Compound & Symmetry & System & Theory & Result & measured \\
\hline
GeS & - & sheet, in the unit cell of GeSe & rev-vdW-DF2 & calculated band gap 1.71 eV & - \\
FePdNi2 & R3m & - & GGA-PBEsol & volume 11.8 Å³/atom & - \\
KNbO3 & P4mm & - & GGA-PBEsol & lattice constant a 3.959 Å; lattice constant c 4.076 Å; density 4.678 g/cm³ & a = 4.002, c = 4.064 Å (tetragonal perovskite); KNbO3 (orthorhombic, Amm2): density = 4.617 g/cm³ \\
M'-YTaO4 & P2/c & +0.8% [100] uniaxial strain & GGA-PBE & hole mass (harmonic mean over directions) 2.071 m_e; energy relative to the unstrained cell 0.521 meV/atom; uniaxial stress, positive in tension 1.790 GPa & - \\